Computed values

- CuO [P42/mmc], (101) surface, 7.7 Å film: PBE WF 5.39 eV; vs expt.: CuO (C2/c): work function = 5.34 eV (photoemission)
- Y2O3(010) slab [Pccn], 6.1 Å thick: PBE0@PBE theoretical VBM–CBM gap 5.06 eV; vs expt.: bulk Y2O3 (Ia-3): band gap = 5.6 eV (approximate value)